First-principles data

[r2SCAN meta-GGA] AlFe6Ti (P4/mmm, no. 123): absolute value of eQV_zz/h at the aluminum nucleus = 0.509 MHz, highest-frequency Al NQR line = 0.153 MHz
[r²SCAN+rVV10] C5H6ClN3O (P21/c, no. 14): ⟨q_Bader⟩(C) = 0.81 e, ⟨q_Bader⟩(H) = 0.22 e, ⟨q_Bader⟩(O) = -1.17 e, ⟨q_Bader⟩(N) = -1.31 e, ⟨q_Bader⟩(Cl) = -0.25 e
[r²SCAN+rVV10] EuCl3 (europium(III) chloride) (P21/m, no. 11): Eu local moment = 6.24 Bohr magnetons
[r²SCAN+U+rVV10] C3H3MnNaO6 (P213): electric field gradient Vzz at C = 4.01 ×10²¹ V/m², electric field gradient asymmetry η at the carbon nucleus = 0.41
[r2SCAN meta-GGA] Hf4AuGaN2 (P-6m2): absolute value of eQV_zz/h at the nitrogen nucleus = 0.235 MHz, highest-frequency N NQR line = 0.176 MHz
[r2SCAN meta-GGA] HfFe4Au (F-43m): Hf local moment = -0.51 Bohr magnetons, Fe local moment = 2.61 Bohr magnetons, Au local moment = 0.05 Bohr magnetons
[r2SCAN meta-GGA] NpCaS3 (Pnma, no. 62): net spin moment = 0.6 μ_B/atom
[r2SCAN meta-GGA] RhV3Hf2 (R-3m, no. 166): density of states at the Fermi level with spin-orbit coupling = 0.47 per eV per atom, SOC-corrected cohesive energy = 5.58 eV atom⁻¹
[r²SCAN+U] CsBaUO4 (I4mm): ΔHf = -3.1 eV atom⁻¹
[r2SCAN meta-GGA] AlB12C2 (Cm, no. 8): bulk modulus B0 = 232 GPa
[HSE06 hybrid DFT] Ti3Sc4O12 (P1, no. 1): computed Eg (direct) = 4.68 eV, computed fundamental gap including spin–orbit effects = 4.56 eV
[r2SCAN meta-GGA] Zr4BN (Imma): spectral extent of optical hyperbolicity = 0.00 eV, ⟨ε2^inter⟩ (800–2500 nm) = 39
[r2SCAN meta-GGA] RhLaSbO6 (P312, no. 149): hole effective mass mh* in the (001) plane = 2.9 m₀, hole eff. mass (c direction) = 3.5 m₀
[r2SCAN meta-GGA] PtNiY (Imma, no. 74): N_4d(EF) of Y in states/(eV·Y atom) = 0.36, N_3d(EF) of Ni in states/(eV·Ni atom) = 0.46, N_5d(EF) of Pt in states/(eV·Pt atom) = 0.17
[r2SCAN meta-GGA] Ga4In3AgSr2 (P-4m2, no. 115): unscreened Drude ħω_p = 4.41 eV, minimum unscreened ħω_p over polarizations = 2.66 eV, ħω of the lowest plasmon = 11.86 eV, percentage of solar radiation absorbed by an opaque slab = 39 %, daylight transmission at 10 nm thickness = 19 %, spectral extent of optical hyperbolicity = 0.00 eV
[r²SCAN+rVV10] C20H28N2O10 (P-1, no. 2): me* = 7.90 m₀
[r2SCAN meta-GGA] In3RuY6 (P21/m, no. 11): Bader volume averaged over Y sites = 19.2 Å^3, Bader volume averaged over Ru sites = 36.5 Å^3, Bader volume averaged over In sites = 37.4 Å^3
[r2SCAN meta-GGA] monoclinic Co2NiSe4: N_3d(EF) of Ni in states/(eV·Ni atom) = 0.58, N_3d(EF) of Co in states/(eV·Co atom) = 0.37, N_4p(EF) of Se in states/(eV·Se atom) = 0.23
[r²SCAN+rVV10] GaPaBr6 (C2/m): mean atomic volume = 35 Å^3/atom
[r2SCAN meta-GGA] CoYSiN (P4/nmm, no. 129): N_4d(EF) of Y in states/(eV·Y atom) = 0.34, N_3d(EF) of Co in states/(eV·Co atom) = 0.90, N_3p(EF) of Si in states/(eV·Si atom) = 0.22, N_2p(EF) of N in states/(eV·N atom) = 0.14
[r2SCAN meta-GGA] IrYBN (P4/nmm, no. 129): wavelength of the dip in R(λ) = 490 nm, reflectance at the dip = 28 %
[r2SCAN meta-GGA] YMg4Pd2 (P42/mnm): wavelength of the dip in R(λ) = 570 nm, reflectance at the dip = 61 %
[r2SCAN meta-GGA] Hg2Y (P6/mmm, no. 191): shear modulus of elasticity = 34.5 GPa, Young's modulus (Y) = 89.4 GPa, Poisson coefficient = 0.30, mass density = 11.4 g/cc, incompressibility K = 70.2 GPa, universal anisotropy index A^U = 0.35
[r²SCAN+U] CoTi4(PO4)6 (R-3): C15 = -2.2 GPa